Computed values

Q: What does r²SCAN give for Ga₂SeS₂ in Cc, #9?
A: The spontaneous polarisation is 60.9 μC/cm², the upper-bound estimate of the polarization reversal barrier Eb is 113 meV per atom, the upper limit on the depth of the polar energy well is 26.3 meV per atom, the upper bound on the theoretical polarization switching field is 47.5 MV/cm and the E_nonpolar − E_polar is 26.3 meV per atom.